Task: estimate the r2SCAN molecular dynamics result for one impact of a neutral 25 eV Ar atom on α-quartz SiO2(0001), 9.7 geminal silanols/nm², after OH → Cl exchange of 6.3 per nm² (normal incidence, aimed 0.1 Å from the highest Si atom, on a line passing 1.97 Å from Cl 2.7 Å above the top and 1.32 Å from H 1.7 Å above the top, slab at 0 K) (remark: not checked against measurements; one trajectory, not a mean).
Answer: exit angle of the HCl (loose before the impact) ejected from the front (from the normal) 75 degrees, angle of reflection θ_r of Ar relative to the normal 27 deg and total scattering angle of reflected Ar with respect to the incident beam direction 153 deg